Simulation summary

HSE06@PBE gives α-Li3N (+1% (0001) biaxial strain, out-of-plane dimension fixed) a computed direct band gap of 2.278 eV.